DFT results

compound, space group, system, functional, remark, computed E_gap [eV]
TaFeAs, P-62m, -, DFT-HSE06, doubtful: the cell isn't fully relaxed, 0.0
Ni4Al, Imma, "(001) surface, 11.9 Å film", DFT-r2SCAN, -, 0.0
monoclinic Zn2WO4(001) surface, "C2/c, No. 15", 4.3 Å thick film, DFT-PBEsol, "doubtful: the cells may differ in a second way, such as a distortion that only some of them made, so their differences needn't come from the stated change", 1.0
La3PtCu, C2/m, "(010) surface, 4.0 Å film", DFT-HSE06, -, 0.0
monoclinic AsSeCl, "C2/m, No. 12", "two-dimensional structure, 3-layer stack", DFT (LDA), -, 1.1
BaCo2N2, -, "(101)-oriented film, with a thickness of about 8 Å, orientation given in the ordered crystal's own axes", DFT-r2SCAN, -, 0.0
Mn4GaAl, Cmmm, "(100) surface, 5.8 Å film", PBEsol+DMFT, -, 0.0
tetragonal Ni7GaAs2(100) surface, "I4/mmm, No. 139", 3.6 Å thick film, DFT (LDA), -, 0.0
tetragonal SrAu5Zn, "I-4m2, No. 119", -, DFT-HSE06, -, 0.0
tetragonal Sr2Ti2AsSbOF2(100) surface, "I4mm, No. 107", 8.1 Å thick film, HISS+SOC, -, 0.2
RhCo, P-3m1, "(10-10) surface, 11.3 Å film", DFT-HSE06, -, 0.0
monoclinic Pd4CuSn(010) surface, "C2/m, No. 12", 4.3 Å thick film, DFT-HSE06, -, 0.0
monoclinic copper(II) hexafluorozirconate, "C2/m, No. 12", -, PBEsol+DMFT, -, 6.3
orthorhombic Sr2MgBiP, "Cmc21, No. 36", -, DFT-r2SCAN, -, 0.9
hexagonal Sc3Ga(10-10) surface, "P63/mmc, No. 194", 10.7 Å thick film, DFT-HSE06, -, 0.0
orthorhombic Sc2Hf3ZrAl6, "Imm2, No. 44", -, DFT-HSE06, -, 0.0
Ag7AuAlGeSb, Cm, -, DFT-PBEsol, -, 0.0
monoclinic V10Co(110) surface, "C2/m, No. 12", 7.7 Å thick film, DFT-HSE06, -, 0.0
Mg2Ag3In, Cmmm, "(010) surface, 13.9 Å film", DFT-r2SCAN, -, 0.0
monoclinic Al3VO6, "Cm, No. 8", -, DFT-HSE06, -, 2.7
hexagonal InSnSb(11-20) surface, "P63mc, No. 186", 8.5 Å thick film, HISS, -, 0.0
cubic Cs2NaTiCl6(110) surface, "Fm-3m, No. 225", 14.6 Å thick film, DFT-HSE06, -, 2.3
rhombohedral BaRh2In(10-10) surface, "R-3m, No. 166", 6.7 Å thick film, DFT-HSE06, -, 0.0
HgPtCl6, C2/m, -, SCAN+rVV10, -, 1.6
tetragonal SrCoRuGe2(100) surface, "I-4m2, No. 119", 8.2 Å thick film, DFT-r2SCAN, -, 0.1
tetragonal Ba2MgS2I2(100) surface, "I4/mmm, No. 139", 12.4 Å thick film, DFT-PBEsol, -, 2.0
Bi2PbSnO6, R3, -, DFT-r2SCAN, -, 2.5
rhombohedral ZnInPS, "R3m, No. 160", -, DFT-r2SCAN, -, 1.2
orthorhombic Pb2Sn2SeSTe2, "Pmm2, No. 25", -, DFT (LDA), -, 0.0
Ti2IrGe2, C2/m, "(100) surface, 8.7 Å film", DFT-HSE06, -, 0.0
tetragonal AgAl, "P4/mmm, No. 123", -, DFT-HSE06, -, 0.0
Ti5Rh4Pd, P4/mmm, "(110) surface, 8.2 Å film", DFT-r2SCAN, -, 0.0